First-principles data

With LAK ΔSCF on r²SCAN geometries, we obtain for a Ga atom (neighbours O at 1.82, 1.88 and 1.88 Å; H at 1.63 Å; nearest metal Zn at 3.15 Å; 1.63 Å from the defect) at an O vacancy holding one H (charge -1; as H on metal; the missing O was bonded to 2 Ga and 1 Zn; nearest metals Ga at 1.7 Å, Ga at 1.9 Å, Zn at 2.4 Å, Ga at 2.6 Å and Ga at 3.7 Å) in non-crystalline In–Ga–Zn oxide with [In]:[Ga]:[Zn] = 2:1:1 (remark: not checked against measurements; a learned potential made the glass; the structure isn't a minimum in HSE06; metals trap two of the electrons, and in HSE06 such forms are almost never as stable as charge +1; without the cell's charged background, about 0.2 eV higher per unit of positive charge) a core-level Ga 2p binding-energy shift (relative to its element's mean in the defect-free film) of 0.26 eV.
Calculations on the reaction O-H* + Hf(NEtMe)4 → O-Hf(NEtMe)3* + HNEtMe (first ligand exchange) on amorphous SiO2 with 4.1 OH per nm² (1.45 nm² cell) with r²SCAN+rVV10 (remark: one patch of a glass that a learned potential made) yield a H-N distance at the transition state (a bond that the reaction forms) of 1.19 Å, a Hf-O distance at the transition state (a bond that the reaction forms) of 3.30 Å, a O-H distance at the transition state (a bond that the reaction breaks) of 1.30 Å, a Hf-N distance at the transition state (a bond that the reaction breaks) of 2.17 Å and a lower bound on the transition state's imaginary frequency of 121 cm-1.
With PBEsol ΔSCF on HSE06 geometries, we obtain for a Si atom (bonded to 1 H at 1.49 Å, 2 O at 1.62 to 1.63 Å and 1 Si at 2.37 Å; bonded to the added H; 0.1 Å into the Si from the Si/SiO2 interface at the channel's upper face) at interstitial H (charge 0; spin moment 1 μB; 0.2 Å into the Si from the Si/SiO2 interface at the channel's upper face) in a stack of HfO2/SiO2 on Si(001) (remark: atoms' shifts narrowly missed their lab check; one small model of the interface; the frozen core made Si's shifts 12% too large in test molecules) an initial-state part of the Si 2p shift (relative to the mean line inside the Si without the defect) of 0.92 eV and a final-state (screening) part of the Si 2p shift (relative to the mean line inside the Si without the defect) of 0.85 eV.
Calculations on SiHBr(ads) → SiH(ads) + Br(ads) on hexagonal MoSi2(10-11) (Si termination) with rev-vdW-DF2 (remark: not checked against measurements; the surface itself rearranges) yield a reaction energy (each species adsorbed separately) of -0.58 eV.
Calculations on As-doped wurtzite Al0.67Sc0.33N (2.08% anion substitution) (σ = 0, monodomain, single SQS configuration, Al32Sc16N47As) with PBEsol (remark: not checked against measurements) yield a piezoelectric constant e33 of 2.55 C/m², a piezoelectric constant e31 of -0.72 C/m², a piezoelectric constant e15 of -0.25 C/m² and a piezoelectric constant e31,f of a clamped film of -2.36 C/m².
Calculations on a self-trapped hole center in the peroxide configuration (q = +2) in amorphous In-Ga-Zn oxide (3:1:1 cation ratio) (on atoms within a few Å of an O site at the top of the valence band, originally bonded to Zn at 1.93 Å, In at 2.15 Å, In at 2.22 Å, In at 2.26 Å, Fermi level at the conduction band minimum, against the perfect film) with DD-PBE0 (remark: a learned potential made the glass; not checked against measurements, and a related check on crystals missed; one site in one model) yield a formation energy (charge +2) of 3.48 eV.
Calculations on an O atom (bonded to 2 In and 1 Zn; 3.13 Å from the defect) at an O vacancy (charge 0; the missing O was bonded to 1 In, 1 Ga and 1 Zn; nearest metals Ga at 1.5 Å, In at 1.7 Å, Zn at 2.3 Å, In at 3.2 Å and Zn at 3.4 Å) in amorphous In-Ga-Zn oxide (In:Ga:Zn = 4:2:3) with r2SCAN (remark: such values missed their lab check; a learned potential made the glass) yield a quadrupole coupling C_Q of ¹⁷O of 4.77 MHz and a field-gradient asymmetry η of 0.61.
Calculations on a superlattice built from repeated rutile TiO2/SiO2 (100) bilayers (alternating 3 and 1 cation planes, relaxed to zero stress, space group P2/m, ideal rutile axes, single-domain response at constant strain and 0 K) with r²SCAN+rVV10 with PBEsol's Born charges and ε∞ (remark: this method missed its lab check; undoped rutile TiO2 comes out much too soft) yield a mean static permittivity of 82.6, a static permittivity normal to the layers of 47.0, a static permittivity along a of 47.1, a static permittivity along b of 51.7 and a static permittivity along c of 149.
With RPBE//r²SCAN+rVV10, we obtain for the reaction HfCl4 → HfCl3* + Cl* on clean (10-10) facet of Ru (surface cell area 0.92 nm²) (remark: r2SCAN+rVV10 missed its lab check on barriers; its electronic state is in doubt; r2SCAN+rVV10's magnetism here may be an artefact) an activation barrier (from the adsorbed state) of 0.24 eV and a transition-state energy (relative to the separated reactants) of -1.79 eV.
Calculations on tricarbonyl(2,3-dimethylbutadiene)ruthenium adsorbed on a full inhibitor layer of acetylacetone (enol) (bound by Hacac + NH2* → C5H7O2* + NH3; 3.4 per nm²), less one molecule per cell, on amorphous Si3N4 with 4.3 NH2 and 4.3 NH per nm² (1.16 nm² cell, gas at 10 Pa) with transition-state theory on HSE06-D3(BJ)//r²SCAN+rVV10 (remark: not checked against measurements; one patch of a glass that a learned potential made; the slab has a lower form; with estimated vibrations) yield a log10 of the equilibrium fractional coverage by the intact molecule, ignoring reactions (250 °C) of -8.6.
With transition-state theory on rev-vdW-DF2//r²SCAN+rVV10, we obtain for the reaction Br* + H* → HBr(g) (recombinative desorption) at two neighbouring rebonded atoms at a step's foot (Si-Br and Si-H) on otherwise Cl-covered Si(001)-2×1 with rebonded SB steps (4.73 nm² cell) (remark: r2SCAN+rVV10 missed its lab check on barriers; the products lie above the transition state; the saddle may be that of another motion) a log10 of the rate constant of crossing the barrier in s⁻¹ (400 °C) of -5.5, a log10 of the rate constant of crossing the barrier in s⁻¹ (600 °C) of -1.0, a log10 of the rate constant of crossing the barrier in s⁻¹ (800 °C) of 1.8 and a log10 of the rate constant of crossing the barrier in s⁻¹ (1000 °C) of 3.7.
Calculations on the gas-phase reaction HfI(OMe)3 → Hf(OMe)3 + I with a collision-limit estimate on ωB97M(2)//PBE0-D3(BJ) (remark: not checked against measurements) yield a log10 of an upper bound on the high-pressure rate constant in s⁻¹ (200 °C) of -22.9, a log10 of an upper bound on the high-pressure rate constant in s⁻¹ (300 °C) of -15.6 and a log10 of an upper bound on the high-pressure rate constant in s⁻¹ (400 °C) of -10.5.